First-principles data

According to HSE06, oxygen-vacancy–nitrogen complex near the interface of an amorphous Al2O3 film on amorphous InGaZn4O7 (0.2 Å into the a-InGaZn4O7 from interface 2) (remark: one site in one model; a metastable level; the glass itself may hold the carrier; this method missed its lab check) has a trap energy ET − EV for the 0/-1 transition, with respect to the a-InGaZn4O7 valence band of 1.69 eV.